At the RPBE//r²SCAN+rVV10 level, the removal of one surface atom as GeH3(g) on Ge(111), with one H on each top Ge atom, after adsorbing 3.2 H per nm² (1.25 nm² cell) (remark: not checked against measurements; a rebuilt layer, which a real surface needn't reach; an upper bound) shows a ΔE$_{removal}$ at the most favorable site found, with any ligands drawn from the surface of 2.03 eV. At the r²SCAN+rVV10//rev-vdW-DF2 level, COOH adsorbed on Ir(111) precovered with 1.9 hfac per nm² (1.61 nm² cell, hfac: hexafluoroacetylacetonate) (remark: the same calculation in rev-vdW-DF2 missed its lab check on clean surfaces; the clean surface's cell may differ in width) shows a weakening of adsorption relative to the clean surface (positive if weaker) of 0.01 eV. At the optB88-vdW//rev-vdW-DF2 level, the loss of one H atom from adsorbed MoO(OH)I$_{2}$ to the Mo(111) surface, leaving MoO$_{2}$I$_{2}$* and H* (remark: the same calculation in rev-vdW-DF2 missed its lab check) shows an activation energy (E$_{a}$) relative to the adsorbed reactant state of 1.23 eV. According to PBE0-D3(BJ)//ωB97X-D3(BJ), the gas-phase dissociative ionization e⁻ + V(NtBu)H3 → VH3 + NtBu⁺ (rearranged) + 2 e⁻ (remark: not checked against measurements; the double hybrid and the other functionals disagree) has a thermochemical reaction threshold ΔE(0 K) of 9.88 eV. At the optB86b-vdW on r²SCAN geometries level, Ag migration by the vacancy mechanism in RhSi (space group Pnma) (on Rh's site, paired with a vacancy of Rh, axes b < a < c) (remark: the same calculation in r2SCAN missed its lab check; an upper bound) shows an extrinsic diffusion activation energy (fixed vacancy concentration) of 2.65 eV. According to HSE06, the Si-Hf pair ($\mathrm{Si_{Zr}}$–$\mathrm{Hf_{Zr}}$) in monoclinic zirconium oxide (charge -1, spin 1/2, about C1 symmetry, nucleus: O with 1 Si at 1.69 Å and 2 Zr at 2.15 Å, 1.69 Å from the atom with the most spin) has a ¹⁷O A-tensor eigenvalue of smallest magnitude of -22.6 MHz, a principal component of A(¹⁷O) with the second-largest magnitude of -23.3 MHz, a ¹⁷O HFC principal value A$_{ii}$ (greatest in magnitude) of -47.3 MHz and a core-polarization contribution to the ¹⁷O isotropic hyperfine coupling constant of 5.92 MHz. At the HSE06//r²SCAN+rVV10 level, the removal of one surface atom as NH3(g) on AlN(10-10), with one OH on each top Al and one H on each top N, after adsorbing 8.6 HCl per nm² (0.93 nm² cell) (remark: not checked against measurements; a rebuilt layer, which a real surface needn't reach; an upper bound; the starting surface has a lower form) shows a ΔE$_{removal}$ at the most favorable site found, with any ligands drawn from the surface of 1.70 eV. According to PBEsol, the band of the bend of OH bonded to two Al (mixed with the bend of OH bonded to two Al and Ru; the lower in wavenumber of 2 such; one mode per cell) at the reacting site after the step O-H* + RuCp2 → O-Ru(C5H5)* + CpH on hydroxylated α-Al$_{2}$O$_{3}$(0001) surface with 15.3 bridging OH groups per nm² (slab model with a cell area of 1.4 nm²) (remark: such values missed their lab check in r2SCAN+rVV10; the product may have lower forms; less sure, as it couples to atoms that were held) has a wave number (harmonic) of 620 cm⁻¹. At the HSE06 on r²SCAN geometries level, an O atom (bonded to 4 Zn; 2.58 Å from the defect) at interstitial H (charge -1; as H on metal; nearest metals Zn at 1.6 Å, Zn at 1.7 Å, Zn at 2.4 Å, Zn at 2.4 Å and Zn at 3.0 Å) in gallium zinc oxide (amorphous, 1 Ga per 5 Zn) (remark: such values missed their lab check; a learned potential made the glass; usually not the lowest form at this charge) shows a ¹⁷O quadrupolar coupling constant C_Q of 2.84 MHz. At the harmonic transition-state theory on optB88-vdW//rev-vdW-DF2 level, the elementary step RhCl(CO)$_{2}$* → Rh(CO)$_{2}$* + Cl* on C$_{2}$H$_{5}$-covered Rh(111) with 5.0 preadsorbed C$_{2}$H$_{5}$ per nm² (periodic surface cell of 1.01 square nanometres) (remark: the same calculation in rev-vdW-DF2 missed its lab check on clean surfaces' barriers; may be too fast, as any rise to the separated fragments isn't counted) shows a log10 of the reactive sticking coefficient at 300 °C, neglecting site blocking by the layer of 0.0. According to rev-vdW-DF2, an ordered monolayer of the carboxylic acid C7HF5O2 (R-COOH → RCOO* + ½ H2, R = pentafluorophenyl) on bare Ni(111) (2.75 molecules per nm², 1 per cell) (remark: this kind of calculation missed its lab check; such tilts were far too large) has a chain tilt with respect to the substrate normal of 6 °. According to r²SCAN+rVV10//rev-vdW-DF2, the reaction SiH3CH3* → SiH2CH3* + H* on Si-terminated PtSi(011) (axes b < a < c) precovered with 7.6 F per nm² (1.58 nm² cell) (remark: the same calculation in rev-vdW-DF2 missed its lab check on clean surfaces' barriers; the surface itself rearranges; the layer rearranges into a lower form than its reference; an adsorbed state may be short-lived; the layer has a lower arrangement that the search missed; the saddle has no imaginary mode on a rigid slab; counts from the reactant's rearranged layer; the top may be too high, as its layer is in a higher form than the reactant's; may include a further rebuilding of the surface) has a reverse activation energy relative to the separately adsorbed products of 0.81 eV. According to HSE06 on r²SCAN geometries, AlAs (F-43m) with Te on 6.25% of the As sites (1.4×10²¹ cm⁻³) (periodic array of neutral dopants, at the undoped r2SCAN lattice, no spin-orbit coupling) (remark: this method missed its lab check) has an E$_{F}$ relative to the VB edge of 2.536 eV, an electron optical mass of 0.414 mₑ and a bare plasma energy of 2.13 eV. At the r²SCAN+rVV10 level, layered hexagonal (held flat) AlN with Mg on 8.33% of the cation sites and Zr on 8.33% of the cation sites (clamped to the wurtzite phase's (0001) plane at +1% biaxial strain, one quasi-random Al40Mg4Zr4N48 cell) shows an effective number of nearest neighbors of Al of 3.7, an average first-shell bond length of Al of 1.861 Å, an effective number of nearest neighbors of Mg of 4.3, an average first-shell bond length of Mg of 2.012 Å, an effective number of nearest neighbors of Zr of 4.3 and an average first-shell bond length of Zr of 2.039 Å. At the DD-PBE0 on HSE06 geometries level, the Ni-Sn pair ($\mathrm{Ni_{i}}$–$\mathrm{Sn_{Si}}$) in diamond cubic silicon (space group Fd$\bar{3}$m, no. 227) (charge +1, spin 1/2, about Cs symmetry, nucleus: Si with 4 Si at 2.34 to 2.47 Å and 1 Ni at 2.37 Å, 2.37 Å from the atom with the most spin, mean of 2 alike) (remark: sensitive to the k-mesh; the isotropic part lacks core polarization) shows an isotropic part of the ²⁹Si hyperfine tensor of 4.39 MHz and a ²⁹Si dipolar hyperfine coupling T (A∥ = a$_{iso}$ + 2T) of -2.68 MHz. According to rev-vdW-DF2, the band of the symmetric C-H stretch of CH3 bonded to Si (2 modes per cell) at the reacting site after the step O-H* + SiMe3(NC4H8) → O-SiMe2(NC4H8)* + CH4 on a-SiO$_{2}$ (4.1 OH/nm²) (slab model with a cell area of 1.5 nm²) (remark: such values missed their lab check in r2SCAN+rVV10; one small patch, and a learned potential made the glass; the product may have lower forms) has an intensity-weighted average harmonic wavenumber of 2943 cm⁻¹. At the HSE06 level, Sr on Hf's site next to a vacancy of O in monoclinic HfO2 (space group P21/c) (charge +1, spin 1/2, on the O site with 3 Hf at a mean 2.08 Å, about C1 symmetry, nucleus: Hf with 7 O at 2.04 to 2.26 Å, 2.21 Å from the atom with the most spin) (remark: this charge is never the stable one; the isotropic part lacks core polarization) shows a ¹⁷⁷Hf principal hyperfine coupling constant (smallest in magnitude) of -12.3 MHz, an intermediate-magnitude principal value of the ¹⁷⁷Hf hyperfine tensor of -13.1 MHz and a hafnium-177 hyperfine interaction tensor eigenvalue farthest from zero of -13.7 MHz. At the CCSD(T)//ωB97X-D3(BJ) level, the gas-phase dissociative electron attachment e⁻ + ZnMePh → ZnMe⁻ + Ph (remark: not checked against measurements) shows a thermochemical reaction threshold ΔE(0 K) of 2.91 eV. At the binary-encounter-Bethe (BEB) theory on G0W0 levels//ωB97X-D3(BJ) level, gaseous GeF4(PMe3) (name: tetrafluoro(trimethylphosphine)germanium) (remark: not checked against measurements) shows an E(σ$_{max}$) for electron-impact ionization of 88 eV. At the r²SCAN+rVV10 level, N/CoSi$_{2}$(111) (Si-Co-Si trilayer termination) at 8.2 N nm⁻², from the clean surface (in-plane supercell area: 1.10 nm2) (remark: a rebuilt layer, which a real surface needn't reach; from a provisional projection) shows an average ICOHP of the intact Si–Co back bonds before surface modification (lifted surface Si bonded to 1 added N) of -1.73 eV and a bond-averaged ICOHP after modification between a lifted surface Si bound to 1 added N and the Co neighbours to which it is still back-bonded of -0.71 eV. At the RPBE on rescaled r²SCAN geometries level, chlorine trapped by the nitrogen vacancy in AlTiN$_{2}$ (space group I4$_{1}$/amd, no. 141) (remark: not checked against measurements; the small cell strains the interstitial, raising its energy) shows a log10 of the vacancy concentration per host atom required to trap 50% of the Cl at 100 °C of -76.4, a log10 of the vacancy concentration per host atom required to trap 50% of the Cl at 400 °C of -42.2 and a log10 of the vacancy concentration per host atom required to trap 50% of the Cl at 800 °C of -26.3. At the r2SCAN level, an O atom (bonded to 2 In and 1 Ga; 3.54 Å from the defect) at an O vacancy holding two H (charge +2; as one H on metal and a hydroxyl; the missing O was bonded to 1 In and 2 Ga; nearest metals Ga at 1.8 Å, Ga at 1.9 Å, In at 2.5 Å, Ga at 3.2 Å and Ga at 3.6 Å) in indium gallium oxide (amorphous, 1 In per 5 Ga) (remark: such values missed their lab check; a learned potential made the glass) shows a ¹⁷O quadrupolar coupling constant C_Q of 6.06 MHz and a η$_{Q}$ of 0.26. At the r²SCAN+rVV10 level, GaMe3 adsorbed on fluorinated bixbyite Y2O3(111), with 9.3 F per nm² (coverage 0.52 per nm², intact) (remark: one of several forms of this termination) shows an adsorbate net charge from Bader analysis of -0.08 e and an adsorbate-induced shift of the vacuum level of 0.28 eV. At the HSE06 on r²SCAN geometries level, an O atom (bonded to 3 Ga; 2.64 Å from the defect) at an O vacancy holding two H (charge 0; as two H on metals; the missing O was bonded to 3 Ga; nearest metals Ga at 1.7 Å, Ga at 2.1 Å, Ga at 2.9 Å, Ga at 3.2 Å and Ga at 3.5 Å) in non-crystalline Ga$_{2}$O$_{3}$ (remark: such values missed their lab check; a learned potential made the glass) shows a ¹⁷O quadrupolar coupling constant C_Q of 6.12 MHz.